Simulation summary

compound  symmetry  system  theory  remark  result
MgGeN₂  P3m1  (0001) biaxial strain, ε = +1.5%  PET-OMAD-S (machine-learned potential)  -  strain energy 4.930 meV per atom; mean in-plane normal stress in the tension-positive convention 4.229 GPa
Al₃N₂P  P3m1  -  DFT (r2SCAN)  doubtful  direction-averaged Drude plasma frequency 1.680 eV; Drude plasma frequency for light polarized in the basal plane 1.808 eV; product of resistivity and electron mean free path along the c direction 119.9 10⁻¹⁶ Ω m²